First-principles data

compound & symmetry & case & method & remark & formation enthalpy [eV] \\
\hline
Pb1 S1 Se1 Sn1 & P2$_{1}$/m, monoclinic & neutral Pb$_{i}$, 32-atom cell, from the pure elements & DFT-LDA & doubtful: it includes the strain energy of another functional's geometry & 1.32 \\
MgCu6Zn6 & P6/mmm & neutral Zn vacancy (6-fold site), 39-atom cell, from the pure elements & r2SCAN+D3(BJ) & - & 1.35 \\
Al1 As4 Ga5 P2 & P3m1, trigonal & neutral P$_{i}$, 36-atom cell, from the pure elements & HSE06 hybrid DFT & doubtful: it includes the strain energy of another functional's geometry & 3.12 \\
C1 Ge1 Ru2 Y1 & Cmcm, orthorhombic & neutral Ru$_{Ge}$, 30-atom cell, from the pure elements & r2SCAN+D3(BJ)+SOC & doubtful: it includes the strain energy of another functional's geometry & 1.44 \\
Hg2Zn4S3Se3 & P1 & neutral Hg vacancy (next to 4 S), 24-atom cell, from the pure elements & HSE06 hybrid DFT & doubtful: it includes the strain energy of another functional's geometry & 3.50 \\
MgScSe2 & P-3m1 & neutral Se interstitial, 36-atom cell, from the pure elements & PET-OMAD-S (machine-learned potential) & - & 1.76 \\
Au1 V1 & P4/nmm, tetragonal & neutral Va$_{Au}$, 32-atom cell, V-rich & r2SCAN meta-GGA & - & 1.39 \\
Ge1 Si2 Sn3 & Cm, monoclinic & neutral Sn$_{Ge}$ (next to 1 Si and 3 Sn), 36-atom cell, from the pure elements & HSE06 hybrid DFT & doubtful: it includes the strain energy of another functional's geometry & 0.19 \\
As2 La2 Pd1 & P6$_{3}$/mmc, hexagonal & neutral As$_{Pd}$, 30-atom cell, from the pure elements & DFT (PBEsol) & - & 1.22 \\
Ir2BiO6 & #162 & neutral Bi on the Ir site, relative to the pure elements, supercell of 27 atoms & PET-OMat-S (machine-learned potential) & not the ground state & -0.66 \\
Cu1 Mg11 Y1 & C2/m, monoclinic & neutral Cu$_{Mg}$ (next to 1 Cu, 12 Mg and 1 Y), 52-atom cell, from the pure elements & DFT (PBEsol) & - & 0.46 \\
Mo1 Ni1 P2 Sr1 & I$\bar{4}$m2, tetragonal & neutral Vac$_{P}$, 25-atom cell, from the pure elements & rev-vdW-DF2 & doubtful: it includes the strain energy of another functional's geometry & 3.69 \\